* 2H-SnS2 [P-3m1], +2% biaxial strain in the (0001) plane: PBE+D3(BJ) orientationally averaged effective hole mass (harmonic average) 0.415 mₑ, VRH shear modulus G 22.14 GPa, E_VRH 54.13 GPa, elastic tensor component C11 111.2 GPa, elastic tensor component C12 28.16 GPa